- CsCl-type cobalt monosilicide (Pm-3m): PBEsol mean atomic volume 10.4 A^3/atom